Computed values

Calculations on ReVMo2S8 (Pmm2, No. 25) (biaxial ε_∥ = +1%, (010) plane) with PBE+D3(BJ) yield a calculated band gap E_g of 0.00 eV.
Calculations on an isolated sheet of copper tungsten sulfide (Cu2WS4) with GLLB-SC yield a calculated band gap E_g of 2.54 eV.
With WC, we obtain for PbLi3 (Fm-3m, No. 225) (fixed Li3Ge cell) a calculated band gap E_g of 0.00 eV.
Calculations on HfSi3C4 (Pm) (at 3 GPa) with PBE yield a calculated band gap E_g of 0.00 eV.
Calculations on a sheet of TiS2 (on the lattice of SnS2) with HSE06 yield a calculated band gap E_g of 1.50 eV.
Calculations on ordered W0.25Mo0.75N (P63mc, No. 186) with LDA (VWN) yield a calculated band gap E_g of 0.00 eV.
Calculations on ScIn2GaN4 (C2/m) with r2SCAN yield a calculated band gap E_g of 1.31 eV.
Calculations on Al3As2Sb (P3m1, No. 156) with HSE06 yield a calculated band gap E_g of 1.37 eV.
Calculations on FeRbBr4 (P4/mmm, No. 123) with LDA yield a calculated band gap E_g of 0.20 eV.
Calculations on NbTaBi2O8 (Pm, No. 6) (uniaxially strained by -1.5% along [100]) with PBEsol yield a calculated band gap E_g of 2.06 eV.
Calculations on tetragonal yttrium oxychloride (P4/nmm, No. 129) (+3% (001) biaxial strain, out-of-plane dimension fixed) with GW (G₀W₀@PBEsol) yield a calculated band gap E_g of 7.11 eV.
With HSE06@PBE, we obtain for AgYCs2Cl6 (I4/mmm, No. 139) a calculated band gap E_g of 5.52 eV.
In the lab, ZnSe (F-43m) shows a band gap of 2.8 eV (cubic). Calculations on zinc-blende ZnSe (F-43m) with B3PW91 yield a calculated band gap E_g of 2.60 eV.
With HSE06@PBE, we obtain for Cd2SSe (P3m1) (P3m1 order with 33% unlike pairs) a calculated band gap E_g of 1.56 eV.
Calculations on Rb2S3 (Cmc21) (-0.5% biaxial strain in the (100) plane) with PBE yield a calculated band gap E_g of 1.30 eV.
With r2SCAN, we obtain for Sn3ZrO6 (P4/mmm, No. 123) a calculated band gap E_g of 2.15 eV.